DFT results

Within RPBE ΔSCF on r²SCAN+rVV10 geometries, a Xe atom (bonded to Pt of the surface) of reacted XeF2 (split into Xe (on Pt) and 2 × F (on Pt)) on bare Pt(111) (coverage 0.94 per nm²) (remark: its lab check passed, but had no case like this; other products may be lower) is found to have an EB(Xe 3d5/2) (EF = 0, calibrated to one experimental line) of 668.82 eV. Within PBEsol ΔSCF on r²SCAN+rVV10 geometries, a Xe atom (no bond to the surface) of reacted XeF2 (split into Xe (with no bond to the surface) and 2 × F (on Hf)) on hydroxylated monoclinic HfO2(001), with 7.6 bridging OH per nm² (coverage 0.95 per nm²) (remark: its lab check passed, but had no case like this; other products may be lower) is found to have a binding energy Eb of the xenon 3d5/2 level with respect to the vacuum level of the surface without adsorbates (calibrated to one measured line) of 675.27 eV.